AlH₂(CH₂CHCH₂) adspecies on the Al termination of NiAl(100) by rev-vdW-DF2 (remark: some starts fell apart, so it may be short-lived) -> shortest adsorbate-surface Al-Al bond length 2.62 Å, shortest adsorbate-to-substrate C–Al bond distance 2.04 Å, shortest adsorbate-to-substrate H–Al bond distance 1.70 Å, longest intra-adsorbate Al-C bond length 2.52 Å, largest C-C bond length inside the adsorbate 1.55 Å, longest intra-adsorbate Al-H bond length 1.83 Å